Computed values

crystal, symmetry, case, theory, remark, result
CH3OH* → CH3* + OH* on molybdenum(110) with a preadsorbed acac layer of 2.3 acac per nm², -, "1.75 nm² cell, acac: acetylacetonate", RPBE//rev-vdW-DF2, "the layer rearranges into a lower form than its reference; the layer has a lower arrangement that the search missed; the barrier may be too low, as DFT didn't follow the whole path", "reverse barrier height, E_b,rev, from products at infinite separation on the surface 2.58 eV"
"uncharged 180° DW in SnS-type SnGeSe2 monolayer (top sublayer Ge/Se, bottom sublayer Sn/Se)", -, "wall initially centred on an upper-metal row, two walls per 6-cell supercell", DFT-PBEsol, "not checked against measurements; the wall may be at a saddle, and functionals differ widely", wall line energy γ_DW (negative values indicate a preference for stripes) 27.50 meV/Å; ratio of the peak polar displacement between domain walls to that of the monodomain layer 0.88
m-HfO2, -, "W_Hf–Mg_Hf, charge -2, spin 1, about C1 symmetry, nucleus: W with 7 O at 1.96 to 2.22 Å, part of the defect and with the most spin", r2SCAN on HSE06 geometries, -, atomic spin population (Voronoi partitioning) 1.454 electrons
hydroxyl-terminated beta-Ga2O3 (010) surface carrying 5.8 OH/nm² at terminal sites and 5.8 OH/nm² at bridging sites, -, "F atom (in F6Mo; bonded to Mo; one of 4 alike) of reacted MoF6 (split into F5MoO (with O from the slab, on Ga) and F (on Ga)), coverage = 0.73/nm2", r2SCAN on r2SCAN+rVV10 geometries, other products may be lower, "Bader charge on F in the ground state -0.57 e; Bader charge on F in the core-hole state, including the charge of the hole 0.06 e; increase in the adsorbate's Bader electron population with the core hole (an overestimate of the charge transfer) 0.23; initial-state F 1s CLS range over like atoms (max − min) 0.28 eV"
otherwise clean InAs(110), -, "reaction Al(CH3)2* → AlCH3* + CH3* (decomposition of an adsorbed fragment; the group's CH3 moves to a surface In atom that is bonded to its site, and its Al atom bonds to a surface As atom that is two bonds from its site) at two bonded surface atoms (In-CH3 and As-Al(CH3)2), 1.57 nm² cell", transition-state theory on RPBE//r2SCAN+rVV10, r2SCAN+rVV10 missed its lab check on barriers; the surface rearranged as it relaxed, decadic logarithm of the kinetic constant in 1/s from the starting configuration of the reaction path at 400 °C 6.3; decadic logarithm of the kinetic constant in 1/s from the starting configuration of the reaction path at 550 °C 7.4; decadic logarithm of the kinetic constant in 1/s from the starting configuration of the reaction path at 700 °C 8.2
"hydrogen-terminated Si0.5Ge0.5(100) (2×1 reconstruction, one hydrogen atom at each end of every dimer)", -, "band of the bend of GeH bonded to three Si (2 modes per cell) at the reacting site after the step Si-H* + Hf(NEtMe)4 → Si-Hf(NEtMe)3* + HNEtMe, cell covering 1.2 square nanometres", rev-vdW-DF2, one random arrangement of the alloy; the product may have lower forms, harmonic vibrational frequency (intensity-weighted average) 555 cm⁻¹
"hydroxylated α-Al2O3(0001), with 5.1 terminal OH and 5.1 bridging OH per nm²", -, "N atom (in C6H8N, which has no bond to the surface; bonded to 3 H and C; donating 3 H bonds to O) of reacted aniline (turned into C6H8N (with H from the slab, with no bond to the surface)), coverage 0.73 per nm²", HSE06 ΔSCF on r2SCAN+rVV10 geometries, not checked against measurements; other products may be lower, shift in nitrogen 1s binding energy from that of nitrogen bonded to 2 H and C in gaseous aniline 1.71 eV
sinoite (Si2N2O), -, "N_O–C_N, charge +1, spin 1/2, about C1 symmetry, nucleus: Si with 4 N at 1.69 to 1.87 Å, 1.87 Å from the atom with the most spin", DFT-HSE06, the isotropic part lacks core polarization, isotropic hyperfine interaction with the ²⁹Si nucleus 14.7 MHz; ²⁹Si anisotropic HFCC A_aniso (A∥ = A_iso + 2A_aniso) -0.65 MHz
a-Ta2O5 with 4.7 OH/nm², -, "reaction O-H* + O-TaCl4* → (O)2TaCl3* + HCl (later ligand exchange; following O-H* + TaCl5 → O-TaCl4* + HCl; the grafted Ta is bonded to one O of the surface; one surface proton has also moved), cell cross-section 1.27 nm² parallel to the surface", HSE06-D3(BJ)//r2SCAN+rVV10, r2SCAN+rVV10 missed its lab check on barriers; may be largely strain; one patch of a glass that a learned potential made, E_act 0.86 eV; backward barrier from the adsorbed products 0.22 eV
O dangling bond (backed by one Al and one H) with added H near the interface of amorphous Al2O3 on monolayer WSe2, -, "depth in a-Al2O3 = 1.9 Å, relative to interface 2", HSE06+D3(BJ), one site in one model, net spin magnetic moment in charge state 0 0.00 Bohr magnetons
beta-Si3N4 (0001) (clean surface), -, "F atom (in C2F3; bonded to C; F-C 1.31 Å) of reacted hexafluorobutadiene (split into C2F3 (on N and Si), C2F2 (on N and Si) and F (on Si)), coverage = 0.67/nm2", r2SCAN on r2SCAN+rVV10 geometries, "the surface is metastable, as it has a lower form; other products may be lower", Bader charge on F in the ground state -0.64 e
shorted FeCAP made of (111)-oriented Pca21 Hf0.5Zr0.5O2 and Ru(0001) electrodes, -, "6-cation-plane ordered-alloy film, hcp Ru electrodes strained to the film's in-plane lattice, abrupt monodomain model, P referenced to cubic fluorite, top electrode's interfacial plane replaced by W, polarization directed toward the top interface", LDA on r2SCAN+rVV10 geometries, not checked against measurements; the film became distorted at an interface, ΔΦ_Bn at the top interface vs. the unmodified interface -0.67 eV
clean Ru(0001), -, "band of the skeletal bend at C bonded to O, two Ru and W (mixed with the skeletal bend at Ru bonded to C, O and 9 Ru; the 3rd highest in wavenumber of 3 such; one mode per cell) at the reacting site after the step W(CO)6 → W(CO)5* + CO*, cell covering 1.0 square nanometres", r2SCAN+rVV10, the product may have lower forms, weight of the assigned motion in the band 22 %
amorphous Ga-Zn oxide (Ga:Zn = 2:1), -, "O atom (bonded to 2 Ga and 1 Zn; 2.87 Å from the defect) at an O vacancy holding two H (charge +2; as one H on metal and a hydroxyl; the missing O was bonded to 2 Ga and 1 Zn; nearest metals Ga at 1.7 Å, Zn at 2.0 Å, Ga at 2.5 Å, Zn at 2.9 Å and Ga at 3.1 Å)", DFT-r2SCAN, "not checked against measurements; a learned potential made the glass; includes a lasting rearrangement of the glass; without the cell's charged background, about 0.2 eV higher per unit of positive charge; with the core hole its sign may differ", "ΔE_B(O 1s, initial state) with respect to the pristine-film O average -0.37 eV; O 1s binding energy shift without final-state effects, relative to the same atom in the absence of the defect -0.03 eV"
amorphous In-Ga-Zn oxide (In:Ga:Zn = 3:1:1), -, "O atom (bonded to 3 In and 1 Zn; 2.40 Å from the defect) at an O vacancy (charge +2; the missing O was bonded to 4 In; nearest metals In at 2.2 Å, In at 2.6 Å, In at 2.7 Å, In at 3.1 Å and In at 3.6 Å)", DFT-r2SCAN, "not checked against measurements; a learned potential made the glass; without the cell's charged background, about 0.2 eV higher per unit of positive charge; with the core hole its sign may differ", "ΔE_B(O 1s, initial state) with respect to the pristine-film O average 0.33 eV; O 1s binding energy shift without final-state effects, relative to the same atom in the absence of the defect 0.40 eV"
La at the coincidence interface of Mo(001) with TiN(001), -, "one solute atom per 0.79 nm², matched at 8:9 surface cells, rotated by 45°, TiN strained by -0.7% and -0.7%", DFT-r2SCAN, "this method missed its lab check; an idealized interface, with no sites tried inside the TiN", "Rice-Wang change in cleavage work per impurity atom (negative when embrittling), impurity left on the TiN side of the cleaved interface 1.32 eV; segregation-induced change in W_sep per unit area (solute staying on the TiN fracture surface) 0.27 J/m^2"
"amorphous multicomponent oxide with In, Ga and Zn cations in a mole ratio of 2:1:2", -, "O atom (bonded to 3 In and 1 Zn; 3.77 Å from the defect) at interstitial H (charge +1; as a hydroxyl; nearest metals Zn at 2.5 Å, Zn at 2.6 Å, In at 2.8 Å, In at 2.8 Å and In at 3.2 Å)", DFT-r2SCAN, "not checked against measurements; a learned potential made the glass; includes a lasting rearrangement of the glass; without the cell's charged background, about 0.2 eV higher per unit of positive charge; with the core hole its sign may differ", "ΔE_B(O 1s, initial state) with respect to the pristine-film O average 0.66 eV; O 1s binding energy shift without final-state effects, relative to the same atom in the absence of the defect 0.19 eV"
single Ta atom on freestanding 1H-MoSe2 monolayer with two adjacent Se column vacancies (four Se atoms missing), -, -, r2SCAN+rVV10, not checked against measurements; a trap on the path costs more to leave; leaving the opening costs more, through-sheet diffusion barrier from where the atom lands 0.44 eV
bare GaP(110) surface, -, "etch step *GaF + HF(g) → *GaF-F + H (on 1 P) (HF splitting its H-F bond; once the site has reacted with 1 HF), simulation cell with a 1.25 nm² cross-section parallel to the surface", r2SCAN+rVV10, not checked against measurements, reaction barrier with respect to the adsorbed reactant 1.44 eV; saddle-point energy relative to the separated reactants 0.36 eV
amorphous In-Ga-Zn oxide (In:Ga:Zn = 2:3:1), -, "O atom (bonded to 1 In and 2 Ga; 2.74 Å from the defect) at an O vacancy holding two H (charge 0; as two H on metals; the missing O was bonded to 1 In and 2 Ga; nearest metals Ga at 1.8 Å, In at 2.2 Å, Ga at 2.4 Å, Ga at 3.4 Å and Ga at 3.8 Å)", DFT-r2SCAN, "such values missed their lab check; a learned potential made the glass; the sign means little, as η is near 1", NQCC C_Q for ¹⁷O 4.36 MHz; η (EFG) 0.90
bare GaN(10-10) surface, -, "Cl atom (in AlCl2; bonded to Al, and to Ga of the surface) of reacted AlCl3 (split into AlCl2 (on Ga and N) and Cl (on Ga)), coverage = 1.01/nm2", PBEsol ΔSCF on r2SCAN+rVV10 geometries, not checked against measurements; other products may be lower, Cl 2p3/2 binding energy shift relative to Cl bonded to Al in gas-phase AlCl3 -1.83 eV
amorphous gallium-zinc oxide (1:2 Ga:Zn), -, "Zn atom (bonded to 4 O; 3.18 Å from the defect) at interstitial H (charge -1; as H on metal; nearest metals Zn at 1.6 Å, Ga at 2.9 Å, Zn at 3.0 Å, Zn at 3.2 Å and Ga at 3.4 Å)", LAK on r2SCAN geometries, such values missed their lab check; a learned potential made the glass; usually not the lowest form at this charge, electric quadrupole interaction constant C_Q(⁶⁷Zn) 15.3 MHz
monolayer CuLaP2Se6 with a CuInP2S6-type structure, -, "paraelectric reference structure, own optimized lattice constants", DFT-PBEsol, not checked against measurements, energy relative to the polar phase 128.47 meV per 10-atom cell
β-phase ZrF4(100) with a single added ZrF4 unit, -, "ligand transfer F* + AlCl(CH3)2 → CH3* + AlFCl(CH3), which hands CH3 to the added Zr atom (originally bonded to 6 F), simulation cell with a 1.54 nm² cross-section parallel to the surface", rev-vdW-DF2//r2SCAN+rVV10, r2SCAN+rVV10 missed its lab check on barriers; a higher saddle may lie on the way; a lower path may exist; a surface atom is also pulled from its site; the product has a lower form, "overall activation energy with desorption included, taken as the largest climb from any state to a later one 2.48 eV"
As2Se3 glass, -, "reaction As-As + HCl → As-Cl + H-As of one molecule with one As-As bond, scissile homonuclear As–As bond of 2.55 Å, picked for low TS energy, attacked As bound to 2 Se and 1 As, leaving As bound to 1 Se and 2 As at angles of 85° and 101° to the bond", r2SCAN+rVV10, "barely checked against measurements; a learned potential made the glass; probably about 0.2 eV too low, to judge by coupled cluster on molecules; the highest of 2 saddles; a higher saddle may lie on the way", energy of the transition state with respect to the separated reactants (free molecule and glass) 0.54 eV; ΔE‡ relative to the molecule's lowest minimum beside the bond 0.99 eV
(101) face of α-cristobalite SiO2 carrying 4.9 NH2 per nm², -, "etch step (*O)2SiF2 + HF(g) + HF(g) → (*O)SiF3 + *OH + HF(g) (HF breaking the Si-O back bond, with a second HF as the proton's relay; once the site has reacted with 1 HF), computational cell spanning 1.63 nm² in the surface plane", rev-vdW-DF2//r2SCAN+rVV10, "not checked against measurements; the surface is metastable, as it has a lower form", "total binding energy of the two coadsorbed reactants relative to the free molecules and surface (negative if bound) -1.28 eV; energy of the separated products relative to the separated reactants -0.20 eV; energy of reaction for the most favourable site examined, with reactants and products at infinite separation -0.44 eV; reaction energy before product desorption (relative to isolated reactants) -0.67 eV"
periclase (MgO), -, "Sc_Mg–Al_Mg, charge +1, spin 1/2, about C2v symmetry, nucleus: Al with 6 O at 1.93 to 1.99 Å, part of the defect, 3.02 Å from the atom with the most spin", DD-PBE0 on HSE06 geometries, -, ²⁷Al C_Q 2.44 MHz; atomic spin population (Voronoi partitioning) 0.008 electrons
ZrSiO4, I41/amd, "vacancy of Si, charge 0, spin 1, about C1 symmetry, nucleus: Si with 4 O at 1.62 to 1.64 Å, 3.07 Å from the atom with the most spin", DFT-HSE06, "a lower, rearranged state exists; the state is in doubt; the isotropic part lacks core polarization", isotropic hyperfine interaction with the ²⁹Si nucleus 0.47 MHz; ²⁹Si anisotropic HFCC A_aniso (A∥ = A_iso + 2A_aniso) -0.41 MHz
clean Pt(111), -, "ordered monolayer of the thiol C11H25NS (R-SH → RS* + ½ H2, R = 11-aminoundecyl), packing density 5 molecules/nm², 1 per supercell", rev-vdW-DF2, this kind of calculation missed its lab check; such changes were mostly too negative, overlayer-induced change in work function ΔW -2.84 eV
amorphous indium-gallium oxide (1:1 In:Ga), -, "Ga atom (bonded to 4 O; 2.99 Å from the defect) at interstitial H (charge -1; as H on metal; nearest metals In at 1.8 Å, In at 2.2 Å, In at 2.5 Å, Ga at 3.0 Å and Ga at 3.2 Å)", DFT-r2SCAN, such values missed their lab check; a learned potential made the glass; usually not the lowest form at this charge, C_Q(⁷¹Ga) -10.6 MHz; η (EFG) 0.76
monoclinic ZrO2, P21/c, "Mg_Zr–Ge_Zr, charge -1, spin 1/2, about C1 symmetry, nucleus: Zr with 7 O at 2.01 to 2.33 Å, 2.16 Å from the atom with the most spin", r2SCAN on HSE06 geometries, this charge is never the stable one; the isotropic part is numerically unsure by about 3 MHz; the isotropic part lacks core polarization; in a test radical the isotropic part was over 25% off the all-electron value, ⁹¹Zr isotropic hyperfine coupling constant 11.4 MHz
"fluorinated wurtzite ZnO(10-10), with 11.9 F per nm²", -, "O atom (bonded to H and C, and to Zn of the surface; donating an H bond to O) of intact adsorbed MeOH, coverage 0.75 per nm²", HSE06 ΔSCF on r2SCAN+rVV10 geometries, "not checked against measurements; the surface is metastable, as it has a lower form", O 1s core-level shift relative to O bonded to H and C in gas-phase methanol -0.02 eV